Simulation summary

crystal & case & theory & remark & result \\
\hline
amorphous Ga-Zn-O with Ga:Zn = 1:1 & Ga atom (bonded to 4 O; 3.30 Å from the defect) at interstitial H (charge -1; as a hydroxyl; nearest metals Ga at 2.3 Å, Zn at 2.5 Å, Zn at 2.8 Å, Zn at 2.9 Å and Zn at 3.0 Å) & HSE06 on r²SCAN geometries & such values missed their lab check; a learned potential made the glass; metals trap two of the electrons, and in HSE06 such forms are almost never as stable as charge +1; includes a lasting rearrangement of the glass & ⁷¹Ga quadrupolar coupling constant C_Q -17.7 MHz \\
amorphous In-Ga-Zn-O (In:Ga:Zn = 2:1:1) & Ga atom (bonded to 4 O at 1.83 to 1.88 Å), no defects, quench #2 & r²SCAN with semicore states & such values missed their lab check; a learned potential made the glass & ⁷¹Ga quadrupolar coupling constant C_Q 12.0 MHz \\
amorphous In-Ga-O with In:Ga = 1:5 & Ga atom (bonded to 4 O; 2.65 Å from the defect) at an O vacancy (charge +2; the missing O was bonded to 3 Ga; nearest metals Ga at 2.1 Å, Ga at 2.6 Å, Ga at 2.7 Å, Ga at 3.1 Å and Ga at 3.4 Å) & LAK on r²SCAN geometries & such values missed their lab check; a learned potential made the glass; includes a lasting rearrangement of the glass & ⁷¹Ga quadrupolar coupling constant C_Q 14.5 MHz \\
amorphous InGaZnO4 of low density (5.24 g/cm³) & Ga atom (with a share of the trapped electrons; neighbours O at 1.87, 1.88 and 1.92 Å; nearest metal Ga at 2.57 Å; 1.5 Å from the defect) at an O vacancy (charge 0; the missing O was bonded to 2 Ga and 2 Zn; nearest metals Ga at 1.5 Å, Ga at 1.6 Å, Zn at 2.5 Å, Zn at 3.3 Å and Zn at 3.6 Å) & LAK on r²SCAN geometries & such values missed their lab check; a learned potential made the glass & ⁷¹Ga quadrupolar coupling constant C_Q 21.4 MHz; asymmetry η$_Q$ of the quadrupole coupling tensor 0.73 \\
amorphous In-Ga-Zn oxide (In:Ga:Zn = 1:3:2) & Ga atom (with a share of the trapped electrons; neighbours O at 1.88, 1.89 and 1.90 Å; nearest metal Ga at 2.48 Å; 1.66 Å from the defect) at an O vacancy holding one H (charge -1; as H on metal; the missing O was bonded to 1 In and 2 Ga; nearest metals Ga at 1.5 Å, Ga at 1.7 Å, In at 2.7 Å, Zn at 3.1 Å and In at 3.5 Å) & LAK on r²SCAN geometries & such values missed their lab check; a learned potential made the glass; metals trap two of the electrons, and in HSE06 such forms are almost never as stable as charge +1 & ⁷¹Ga quadrupolar coupling constant C_Q -21.3 MHz; asymmetry η$_Q$ of the quadrupole coupling tensor 0.26 \\
amorphous In-Ga-Zn-O (In:Ga:Zn = 2:3:1) & Ga atom (neighbours O at 1.84, 2.00, 2.03 and 2.10 Å; H at 1.61 Å; nearest metal In at 3.08 Å; 1.61 Å from the defect) at an O vacancy holding one H (charge +1; as H on metal; the missing O was bonded to 1 In and 2 Ga; nearest metals Ga at 1.8 Å, In at 2.2 Å, Ga at 2.9 Å, Ga at 3.4 Å and Ga at 3.6 Å) & DFT-r2SCAN & such values missed their lab check; a learned potential made the glass; includes a lasting rearrangement of the glass & ⁷¹Ga quadrupolar coupling constant C_Q -27.9 MHz; asymmetry η$_Q$ of the quadrupole coupling tensor 0.38 \\
amorphous In-Ga-Zn-O (In:Ga:Zn = 2:2:1) & Ga atom (bonded to 5 O; 3.49 Å from the defect) at interstitial H (charge -1; as H on metal; nearest metals In at 1.8 Å, In at 1.9 Å, Ga at 2.7 Å, Ga at 3.2 Å and In at 3.4 Å) & LAK on r²SCAN geometries & such values missed their lab check; a learned potential made the glass; usually not the lowest form at this charge & ⁷¹Ga quadrupolar coupling constant C_Q 17.5 MHz \\
amorphous form of Ga$_2$O$_3$ & Ga atom (bonded to 5 O; 3.90 Å from the defect) at an O vacancy (charge 0; the missing O was bonded to 3 Ga; nearest metals Ga at 1.1 Å, Ga at 1.7 Å, Ga at 2.6 Å, Ga at 3.1 Å and Ga at 3.5 Å) & LAK on r²SCAN geometries & such values missed their lab check; a learned potential made the glass & ⁷¹Ga quadrupolar coupling constant C_Q 11.0 MHz \\
amorphous In-Ga-Zn-O (In:Ga:Zn = 2:1:3) & Ga atom (bonded to 4 O; 3.52 Å from the defect) at an O vacancy holding two H (charge +2; as one H on metal and a hydroxyl; the missing O was bonded to 1 In and 2 Zn; nearest metals Zn at 1.9 Å, In at 2.2 Å, Zn at 2.4 Å, In at 3.1 Å and Zn at 3.6 Å) & DFT-r2SCAN & such values missed their lab check; a learned potential made the glass & ⁷¹Ga quadrupolar coupling constant C_Q 12.6 MHz; asymmetry η$_Q$ of the quadrupole coupling tensor 0.64 \\
amorphous In-Ga oxide (In:Ga = 1:1) & Ga atom (bonded to 5 O; 3.71 Å from the defect) at an O vacancy holding two H (charge 0; as two H on metals; the missing O was bonded to 1 In and 2 Ga; nearest metals Ga at 1.9 Å, Ga at 2.0 Å, In at 2.2 Å, In at 3.2 Å and Ga at 3.2 Å) & LAK on r²SCAN geometries & such values missed their lab check; a learned potential made the glass & ⁷¹Ga quadrupolar coupling constant C_Q 16.5 MHz \\
amorphous In-Ga-Zn-O (In:Ga:Zn = 1:4:1) & Ga atom (bonded to 5 O; to 4 O without the defect; 3.70 Å from the defect) at an O vacancy (charge +2; the missing O was bonded to 1 In and 2 Ga; nearest metals Ga at 1.7 Å, Ga at 2.1 Å, In at 2.8 Å, Zn at 3.0 Å and Ga at 3.4 Å) & LAK on r²SCAN geometries & such values missed their lab check; a learned potential made the glass & ⁷¹Ga quadrupolar coupling constant C_Q -9.0 MHz \\
amorphous In-Ga-Zn-O (In:Ga:Zn = 2:1:2) & Ga atom (bonded to 5 O; 3.86 Å from the defect) at an O vacancy holding one H (charge +1; as H on metal; the missing O was bonded to 2 In and 2 Zn; nearest metals Zn at 1.8 Å, Zn at 1.9 Å, In at 2.2 Å, In at 2.6 Å and Ga at 3.4 Å) & HSE06 on r²SCAN geometries & such values missed their lab check; a learned potential made the glass & ⁷¹Ga quadrupolar coupling constant C_Q 12.0 MHz \\
amorphous Ga-Zn-O with Ga:Zn = 5:1 & Ga atom (bonded to 5 O; 2.67 Å from the defect) at interstitial H (charge +1; as a hydroxyl; nearest metals Ga at 2.3 Å, Ga at 2.4 Å, Zn at 2.4 Å, Ga at 2.7 Å and Ga at 2.8 Å) & HSE06 on r²SCAN geometries & such values missed their lab check; a learned potential made the glass & ⁷¹Ga quadrupolar coupling constant C_Q -17.4 MHz \\
amorphous In-Ga oxide (In:Ga = 2:1) & Ga atom (bonded to 5 O; 3.92 Å from the defect) at interstitial H (charge +1; as a hydroxyl; nearest metals In at 2.5 Å, In at 2.6 Å, Ga at 2.6 Å, In at 2.6 Å and In at 2.7 Å) & LAK on r²SCAN geometries & such values missed their lab check; a learned potential made the glass & ⁷¹Ga quadrupolar coupling constant C_Q 10.0 MHz \\
amorphous In-Ga-Zn-O (In:Ga:Zn = 4:1:1) & Ga atom (bonded to 4 O; 3.00 Å from the defect) at interstitial H (charge -1; as H on metal; nearest metals In at 1.8 Å, In at 2.0 Å, In at 2.9 Å, In at 3.0 Å and Ga at 3.0 Å) & HSE06 on r²SCAN geometries & such values missed their lab check; a learned potential made the glass; usually not the lowest form at this charge & ⁷¹Ga quadrupolar coupling constant C_Q 17.3 MHz \\
amorphous In-Ga-Zn-O (In:Ga:Zn = 1:3:6) & Ga atom (bonded to 4 O; 3.29 Å from the defect) at an O vacancy (charge +2; the missing O was bonded to 1 In and 2 Zn; nearest metals In at 2.1 Å, Zn at 2.3 Å, Zn at 3.0 Å, Ga at 3.3 Å and Zn at 3.4 Å) & HSE06 on r²SCAN geometries & such values missed their lab check; a learned potential made the glass & ⁷¹Ga quadrupolar coupling constant C_Q -14.5 MHz \\